crystal; symmetry; case; theory; result
(001)-oriented CdPb2Te3 surface; Immm, orthorhombic; 13.2 Å film; SCAN+rVV10; E_vac − E_VBM 4.64 eV
AgInSeTe; R3m, rhombohedral; As on the Te site (AsTe), 1 in 7; r2SCAN meta-GGA; substitution energy E_sub 0.70 eV
AgCoCu4; P4mm, tetragonal; -; PET-OMat-S (machine-learned potential); compression modulus 136 GPa
BiO6Ru3; R3, rhombohedral; neutral interstitial H (H_i), 30-atom cell, from the pure elements; GGA-PBEsol; E_f 0.17 eV
Ta3W3Mo2; Immm; -; GGA-PBEsol; compression modulus 269 GPa
(001)-oriented AgF3 surface; Pnma, orthorhombic; 8.4 Å film; GGA-PBEsol; "mean nearest-neighbor separation 1.940 Å; separation of the film's two opposite outermost atomic planes 8.064 Å; closest atom–atom distance 1.871 Å"
AgAl3Ti2; R-3m, rhombohedral; neutral vacancy on the Al sublattice (VAl), 24-atom cell, from the pure elements; SevenNet-0 (machine-learned potential); E_f 1.25 eV
Ni5Pt3Sn8; C2/m, monoclinic; -; WC; density of states N(E) averaged over approximately EF ± 0.4 eV 0.429 states/eV per atom